{"compound": "BaCaLa2In4", "space_group": "R-3m", "method": "r2SCAN", "⟨q_Bader⟩(Ba) [e]": 1.07, "⟨q_Bader⟩(Ca) [e]": 1.33, "⟨q_Bader⟩(La) [e]": 1.24, "⟨q_Bader⟩(In) [e]": -1.22}
{"compound": "Rb2TlBiO4", "space_group": "I-4", "method": "r2SCAN", "⟨q_Bader⟩(Rb) [e]": 0.84, "⟨q_Bader⟩(Tl) [e]": 1.37, "⟨q_Bader⟩(Bi) [e]": 1.80, "⟨q_Bader⟩(O) [e]": -1.21}
{"compound": "ZrHfSc", "space_group": "I4mm, tetragonal", "method": "r2SCAN", "⟨q_Bader⟩(Sc) [e]": 1.04, "⟨q_Bader⟩(Hf) [e]": -0.81, "⟨q_Bader⟩(Zr) [e]": -0.24}
{"compound": "Sr3Rh7Zn2", "space_group": "R-3m", "method": "r2SCAN", "⟨q_Bader⟩(Sr) [e]": 1.32, "⟨q_Bader⟩(Rh) [e]": -0.63, "⟨q_Bader⟩(Zn) [e]": 0.24}